Computed values

Crystal & Case & Method & Remark & Result \\
\hline
ZrCp(NMe2)3 adsorbed on amorphous HfO2 with 6.7 OH per nm² & molecular adsorption, coverage 0.84 nm⁻² & rev-vdW-DF2//r2SCAN+rVV10 & not checked against measurements; one small patch, and a learned potential made the glass; a bond of the surface opens & adsorption energy (negative if bound) -1.37 eV \\
adsorbed N$_2$H$_4$ on the hydroxylated ($\bar{1}$11) surface of monoclinic ZrO$_2$, with 4.5 bridging OH groups per nm² & molecular adsorption, coverage 0.75 nm⁻² & rev-vdW-DF2//r2SCAN+rVV10 & not checked against measurements & adsorption energy (negative if bound) -1.26 eV \\
TiCl$_4$ on hydroxylated wurtzite ZnO(0001) (5.6 bridging OH/nm²) & molecular adsorption, coverage 0.92 nm⁻² & RPBE-D3//r2SCAN+rVV10 & not checked against measurements; the slab has an unscreened polarization field; a bond of the surface opens & adsorption energy (negative if bound) -3.45 eV \\
iPr-dad adsorbed on Al/Ni-terminated NiAl(110) & iPr-dad: 1,4-diisopropyl-1,4-diazabutadiene & rev-vdW-DF2 & this method missed its lab check & adsorption energy (negative if bound) -2.15 eV; formation energy (against CH4(g), NH3(g) and H2(g)) 6.14 eV \\
AsH3 adsorbed on Si(111), with one H on each top Si atom & coverage 0.87 per nm², intact & rev-vdW-DF2//r2SCAN+rVV10 & not checked against measurements & adsorption energy (negative if bound) -0.14 eV \\
O2 adsorbed on Si-terminated tetragonal MoSi2(112) precovered with 12.1 O per nm² & 1.24 nm² cell & RPBE//rev-vdW-DF2 & the same calculation in rev-vdW-DF2 missed its lab check on clean surfaces; the surface itself rearranges; it may split as it lands; the layer has a lower arrangement that the search missed; may include a further rebuilding of the surface & adsorption energy (negative if bound) -2.12 eV \\
BH$_3$/(2×2)-O/Ir(111) with a quarter monolayer of fcc-site O & molecular adsorption, coverage 0.98 nm⁻² & vdW-DF2 & not checked against measurements; counts from the monomer, though the vapour can be largely dimers; at best metastable, as a reacted form is lower in r2SCAN+rVV10 & adsorption energy (negative if bound) -0.54 eV \\
MeNH2 adsorbed on amorphous Al2O3 with 7.2 OH per nm² & molecular adsorption, coverage 0.90 nm⁻² & RPA@PBEsol//r2SCAN+rVV10 & not checked against measurements; one small patch, and a learned potential made the glass; the surface is metastable, as it has a lower form & adsorption energy (negative if bound) -1.29 eV \\
CH$_2$F$_2$ adsorbate on a clean TiO$_2$(101) substrate (anatase phase) & molecular adsorption, coverage 0.86 nm⁻² & HSE06-D3//r2SCAN+rVV10 & not checked against measurements & adsorption energy (negative if bound) -0.51 eV \\
AlMe2Cl on clean Ag(111) & molecular adsorption, coverage 0.87 nm⁻² & vdW-DF2 & the same calculation in r2SCAN+rVV10 missed its lab check; counts from the monomer, though the vapour can be largely dimers & adsorption energy (negative if bound) -0.47 eV \\
CoCp(CO)2 adsorbed on hydroxylated rutile SnO2(110), with 4.7 terminal OH and 4.7 bridging OH per nm² & molecular adsorption, coverage 0.78 nm⁻² & RPBE-D3//r2SCAN+rVV10 & not checked against measurements; the gap nearly closes, so it's sensitive to the cell and method; depends on the slab's thickness & adsorption energy (negative if bound) -0.56 eV \\
NH$_3$ adsorbed on the clean InP(110) surface & molecular adsorption, coverage 0.68 nm⁻² & ωB97M-V//r2SCAN+rVV10 & the same calculation in r2SCAN+rVV10 missed its lab check & adsorption energy (negative if bound) -1.26 eV \\
Rh(MeCp)(chd) adsorbed on Rh(111) & chd: 1,3-cyclohexadiene & optB88-vdW//rev-vdW-DF2 & the same calculation in rev-vdW-DF2 missed its lab check & adsorption energy (negative if bound) -1.36 eV; formation energy (against Rh(s), CH4(g) and H2(g)) 11.73 eV \\
AlMe3 adsorbed on amorphous SiO2 with 4.1 F per nm² & molecular adsorption, coverage 0.69 nm⁻² & RPA+rSE@PBEsol//r2SCAN+rVV10 & not checked against measurements; one small patch, and a learned potential made the glass; counts from the monomer, though the vapour can be largely dimers; the surface is metastable, as it has a lower form; at best metastable, as a reacted form is lower in r2SCAN+rVV10 & adsorption energy (negative if bound) -0.52 eV \\
MeOH adsorbed on AlN(0001), with NH2 on three in four of the top Al atoms and NH3 on the rest & molecular adsorption, coverage 1.00 nm⁻² & ωB97M-V//r2SCAN+rVV10 & not checked against measurements; the slab has an unscreened polarization field & adsorption energy (negative if bound) -0.40 eV \\
CH3CH2CH2CH3 adsorbed on Co/Si-terminated CoSi(100) & - & RPBE//rev-vdW-DF2 & the same calculation in rev-vdW-DF2 missed its lab check & adsorption energy (negative if bound) 0.19 eV; formation energy (against CH4(g) and H2(g)) 2.57 eV \\